Simulation summary

With r²SCAN+rVV10, we obtain for the reaction PH3(g) → PH2* + H* (dissociative adsorption; PH2 goes to the Al atom and H to the N atom) at two bonded surface atoms (bare Al and bare N) on pristine AlN(10-10) (1.23 nm² supercell) (remark: charges from the smooth valence density) a net charge on the reacting Al atom from Bader analysis of the transition state of 2.37 e, a net charge on the reacting N atom from Bader analysis of the transition state of -2.20 e, a net charge on the reacting P atom from Bader analysis of the transition state of 0.52 e and a net charge on the reacting H atom from Bader analysis of the transition state of 0.14 e.